Calculated properties

At the transition-state theory on optB88-vdW//r²SCAN+rVV10 level, bis(ethylcyclopentadienyl)ruthenium adsorbed on a full inhibitor layer of aniline (bound by aniline + OH* → C6H6N* + H2O; 2.3 per nm²), less one molecule per cell, on hydroxylated (-111) surface of monoclinic ZrO2, with 4.5 bridging OH groups per nm² (1.33 nm² supercell, gas pressure 10 Pa) (remark: not checked against measurements; with estimated vibrations) shows a base-10 logarithm of the equilibrium fractional coverage of the intact adsorbate at 250 °C, without reactions of -1.1.

At the transition-state theory on optB88-vdW//r²SCAN+rVV10 level, MoO2Cl2 adsorbed on a full inhibitor layer of methanethiol (bound by MeSH + OH* → CH3S* + H2O; 4.5 per nm²), less one molecule per cell, on OH-terminated amorphous Al2O3 (7.2 OH nm⁻²) (1.11 nm² supercell, gas pressure 10 Pa) (remark: not checked against measurements; one patch of a glass that a learned potential made; the slab has a lower form; with estimated vibrations) shows a base-10 logarithm of the equilibrium fractional coverage of the intact adsorbate at 400 °C, without reactions of -4.7.

At the transition-state theory on optB88-vdW//r²SCAN+rVV10 level, MoO2Cl2 adsorbed on a full inhibitor layer of butylphosphonic acid (bound by BuPO3H2 + OH* → PC4H10O3* + H2O; 3.3 per nm²), less one molecule per cell, on OH-terminated amorphous HfO2 (6.7 OH nm⁻²) (1.19 nm² supercell, gas pressure 10 Pa) (remark: not checked against measurements; one patch of a glass that a learned potential made; with estimated vibrations) shows a base-10 logarithm of the equilibrium fractional coverage of the intact adsorbate at 400 °C, without reactions of -6.5.

According to transition-state theory on HSE06-D3(BJ)//r²SCAN+rVV10, HfCl4 adsorbed on a full inhibitor layer of bis(dimethylamino)dimethylsilane (bound by SiMe2(NMe2)2 + 2 H* → SiC4H13N* + C2H7N; 2.0 per nm²), less one molecule per cell, on a-WO3 with 4.1 OH/nm² (W native oxide model) (1.46 nm² supercell, gas pressure 10 Pa) (remark: not checked against measurements; one patch of a glass that a learned potential made; with estimated vibrations) has a base-10 logarithm of the equilibrium fractional coverage of the intact adsorbate at 250 °C, without reactions of 0.0.